According to r2SCAN, Mn3B (I4/mcm) has a largest atom-resolved magnetic moment of 3.06 μ_B, a μ_0M_s of 0.00 T, a modulus of the electron spin polarization P(EF) of 0.0 % and an energy gain of the FM state over the most stable alternative spin configuration of -227 meV per magnetic atom. According to r2SCAN, Hf₂P₅Pa₂Th (P6₃/mmc, no. 194) has a formation energy of -1.45 eV/atom. According to r2SCANh, BeTiN2 (P3m1) has a calculated lowest direct bandgap of 2.84 eV and a ρ_calc of 4.01 g/cc. At the r2SCAN level, Ta3Re3Si2B (P-62m) shows a rigidity modulus of 160.7 GPa and a Young's modulus of 408 GPa. At the r2SCAN+rVV10 level, Fe(OH)Cl2·H2O (P1) shows a largest atom-resolved magnetic moment of 3.82 μ_B, a μ_0M_s of 0.00 T and an energy gain of the FM state over the most stable alternative spin configuration of -44 meV per magnetic atom. According to derived from the RPA on formation and cohesion (on PBEsol's orbitals), Ba₂Sb (I4/mmm, no. 139) has a compound formation energy per barium atom in the random phase approximation of -1.53 eV. At the HSE06 level, AlHO₂ (Fdd2, no. 43) shows a calculated electronic band gap of 7.93 eV. At the r2SCAN level, Mg₂P₂Sr (I4/mmm, no. 139) shows a formation energy of -1.01 eV/atom. According to r2SCAN+rVV10, B₅CSc₃ (P6̄2m, no. 189) has a formation energy of -0.88 eV/atom. According to PBE, B₃Mo₃Ni (Cmcm, no. 63) has a magnetic moment of 0.00 μB per atom. According to HSE06, F₄LiY (I4₁/a, no. 88) has a formation energy of -3.94 eV/atom. At the r2SCAN level, Lu₂Pb₂Tl (I4/mmm, no. 139) shows a calculated electronic band gap of 0.00 eV. At the PBE level, CsNbO₈P₂ (C2/m, no. 12) shows a formation energy of -2.42 eV/atom. At the an independent-particle absorption spectrum (r2SCAN, shifted to HSE06's gap) level, KO₄Re (I4₁/a, no. 88) (gap: HSE06, wavelength: 589, thickness: 500) shows a νd of 31.4. According to PBE, In₂Mo₃O₁₂ (C2, no. 5) has a formation energy of -1.81 eV/atom. At the r2SCAN+rVV10 level, MnSb₂ (I2₁2₁2₁, no. 24) shows a transport spin polarization for the optimal current direction of 0.0 %, a maximum altermagnetic spin splitting of 0.00 eV, an average AM spin splitting of 0.000 eV and an altermagnetic (AM) stabilisation energy ΔE = min(E_non-AM) − min(EAM) of -6.6 meV per magnetic atom.